Q: What does HSE06 give for the (001) facet of triclinic Ba5N6Ti2 (P-1) (outermost layer Ba, subsurface Ba and BaN, from the bulk band edges) (remark: The ionisation energy lies outside the usual range, so it may be wrong)?
A: The ionization energy is 1.5 eV.

Task: estimate the r2SCAN+rVV10 result for the (001) surface of CsLa2CuSe4 (Cmcm) (ending in Se over La, from the bulk band edges).
Answer: ionization energy 5.0 eV

Q: What does HSE06 give for the (010) surface of HgP2 (Pna21) (ending in P over Hg, from the bulk band edges)?
A: The ionization energy is 5.3 eV.

Q: What does r²SCAN give for the (001) facet of tetragonal ordered MgSe0.2S0.8 (I4/mmm) (outermost layer MgS, subsurface MgS, MgS and MgS, from the bulk band edges)?
A: The ionization energy is 5.4 eV.

Q: What does HSE06 give for the (11-1) facet of monoclinic Ag2Al2STe3 (C2) (outermost layer AgAlTe, subsurface S, from the bulk band edges)?
A: The ionization energy is 5.8 eV.

Task: estimate the r2SCAN+rVV10 result for the (11-1) facet of monoclinic Ag2GaInSe2Te2 (C2) (outermost layer Ag, subsurface Se, from the bulk band edges).
Answer: ionization energy 5.4 eV

Task: estimate the HSE06 result for the (10-11) surface of Fe2BP3O12 (P63/m) (ending in O (out of FePO2) over O, FePO (out of FePO2) and O, from the bulk band edges).
Answer: ionization energy 8.7 eV

Task: estimate the HSE06 result for the (001) surface of MgMn2O4 (I41/amd) (ending in half a plane of Mg over Mn2O4, from the bulk band edges).
Answer: ionization energy 6.3 eV

Task: estimate the HSE06 result for the (001) facet of monoclinic O7PdS2 (P21/c) (outermost layer O (out of SO3), subsurface SO2 (out of SO3) and O, from the bulk band edges).
Answer: ionization energy 9.0 eV

Task: estimate the r²SCAN result for the (11-22) surface of Ba3Ga2ZrO8 (P-3m1) (ending in Ga over BaO, from the bulk band edges).
Answer: ionization energy 4.8 eV

Task: estimate the HSE06 result for the (010) facet of monoclinic Cl2Ni3O10Se4 (C2/m) (outermost layer NiCl2, subsurface 3 O, from the bulk band edges).
Answer: ionization energy 7.9 eV

Task: estimate the r²SCAN result for the (01-12) facet of rhombohedral GaO3Rh (R-3) (outermost layer 2 O, subsurface Ga, from the bulk band edges).
Answer: ionization energy 5.5 eV

Task: estimate the HSE06 result for the (010) facet of orthorhombic ordered W0.5Mo0.5Se2 (Cmm2) (outermost layer 2 Se, subsurface WMo, from the bulk band edges).
Answer: ionization energy 5.3 eV

Task: estimate the r2SCAN+rVV10 result for the (10-11) surface of NaNdSe2 (R-3m) (ending in half a plane of Na over Se, from the bulk band edges) (remark: 4f levels left out).
Answer: ionization energy 5.2 eV

Task: estimate the HSE06 result for the (11-20) facet of rhombohedral AgCF3O3S (R-3) (outermost layer half a plane of Ag2C2S2, subsurface F, from the bulk band edges).
Answer: ionization energy 7.7 eV

Q: What does r²SCAN give for the (010) facet of orthorhombic B4DyMo (Pbam) (outermost layer B, subsurface B and Dy, from the bulk band edges) (remark: 4f levels left out)?
A: The ionization energy is 4.4 eV.

Q: What does HSE06 give for the (10-11) surface of Sr3Te2Se (P-3m1) (ending in half a plane of Se over Sr, from the bulk band edges)?
A: The ionization energy is 5.1 eV.

Task: estimate the r²SCAN result for the (110) facet of monoclinic F4In2Mg (C2/c) (outermost layer In, subsurface F, from the bulk band edges).
Answer: ionization energy 4.2 eV

Task: estimate the r²SCAN result for the (110) facet of orthorhombic CrCuHfS4 (Imma) (outermost layer half a plane of Cu, subsurface S, from the bulk band edges).
Answer: ionization energy 5.4 eV

Task: estimate the r²SCAN result for the (110) facet of monoclinic AgInO8W2 (P2/c) (outermost layer O, subsurface O, WO, In and O, from the bulk band edges).
Answer: ionization energy 7.2 eV

Task: estimate the HSE06 result for the (10-14) facet of rhombohedral O6RhRuSr2 (R-3) (outermost layer 2 O, subsurface Sr2RhRuO2, from the bulk band edges).
Answer: ionization energy 6.2 eV

Q: What does r2SCAN+U give for the (331) facet of fluorite-type CoF2 (outermost layer F, subsurface Co, from the bulk band edges)?
A: The ionization energy is 7.2 eV.

Task: estimate the HSE06 result for the (110) surface of Mg2SnO4 (P4122) (ending in half a plane of Mg over MgO2, from the bulk band edges).
Answer: ionization energy 7.3 eV

Task: estimate the HSE06 result for the (100) facet of triclinic Bi4O7 (P-1) (outermost layer half a plane of Bi2O2, subsurface 3 O, from the bulk band edges).
Answer: ionization energy 6.7 eV